DFT results

Compound, System, Theory, Remark, Result
Rh(cyclo[CH2CH2CHCHCH2CHCHCH]) adsorbed on Rh(111), -, RPBE//rev-vdW-DF2, the same calculation in rev-vdW-DF2 missed its lab check, formation energy referenced to solid Rh and gas-phase CH4 and H2 9.61 eV
"AlN(10-10) surface carrying 19.4 adsorbed hydrogen atoms per nm², with no adsorbates beforehand", "reaction H(g) → H(surface), 0.93 nm² surface cell", r²SCAN+rVV10, "not checked against measurements; a rebuilt layer, which a real surface needn't reach", mean ΔE_rxn from zero up to this coverage -2.73 eV
the reaction Pt(PF3)4(g) + 1/2 Si2H6(g) → PtSi(s) + 4 PF3(g) + 3/2 H2(g), -, ωB97M(2) with measured sublimation enthalpies and rev-vdW-DF2's formation energy of the solid, the same calculation in ωB97M-V missed its lab check, enthalpy change of the reaction at 298 K 0.33 eV
one Fe atom on unsupported monolayer h-BN with a four-atom pore (one B and its three neighbours missing), in its adsorbed configuration, r²SCAN+rVV10, -, "Bader effective charge of Fe, positive for electron loss 0.37 e; Hirshfeld magnetic moment of Fe 2.25 Bohr magnetons; total magnetisation 2 Bohr magnetons; minimum Fe–B distance 1.98 angstrom"
CH3C(O)CHCHCHCH* → CH2C(O)CHCHCHCH* + H* on Ir(211), -, rev-vdW-DF2, -, "transition-state C–H bond length for the bond being broken 1.50 angstrom; imaginary frequency of the transition state (magnitude, rigid slab) 692 cm⁻¹; net atomic Bader charges summed over the adsorbate in the transition state -0.65 e; ZPE difference between transition state and initial state -0.13 eV"
intermediate of the gas-phase silylation Rh(CH2CHCHCH2)Cp + SiH4 → Rh(CH2CHCHCH2)(SiH3) + CpH, "singlet, whose only reacting bonds are the old Rh-C and the new Rh-Si, off the path", ωB97X-D3(BJ), -, "entropy with respect to the infinitely separated reactants (298 K, 1 bar) -132.6 J/(mol K); r_Rh–H (extra reactant–reactant bond) 1.55 angstrom; Mayer bond order of the additional Rh–H bond between the two reactants 0.72; overall charge on the first reactant's atoms by Hirshfeld (stockholder) partitioning 0.20 e"
non-crystalline In–Ga–Zn oxide with [In]:[Ga]:[Zn] = 2:1:2, "O atom (neighbours Zn at 1.91 Å (which has 4 O), Zn at 2.08 Å (4 O), In at 2.09 Å (5 O), In at 2.22 Å (5 O)), melt-quench model no. 3, without defects, 1 eV smearing, energy calibration from the experimental ZnO peak position", r²SCAN with half a core hole, such values missed their lab check; a learned potential made the glass, "O K-edge absorption onset at a cross section of 0.25 Mb 531.70 eV; E_centroid (O K-edge XAS, 528–548 eV) 538.94 eV; O K-edge XAS peak position (1st of 3 peaks) 534.3 eV; absorption peak position E_peak at the O K edge (peak 2 of 3) 537.4 eV; photon energy at the 3rd of 3 O K-edge absorption maxima 542.2 eV"
rutile-type TiO2, "(100) film strained 50% of the way to the lattice of MoO2, space group Pnnm, the ideal rutile cell's axes, single domain at 0 K and fixed strain", r²SCAN+rVV10 with PBEsol's Born charges and ε∞, this method missed its lab check; undoped rutile TiO2 comes out much too soft, out-of-plane εr between E = −1 and +1 MV/cm 153; field-induced polarization perpendicular to the film at 1 MV/cm 13.46 μC cm⁻²; electrostatic energy density stored at 1 MV/cm along the film normal 6.40 J/cm³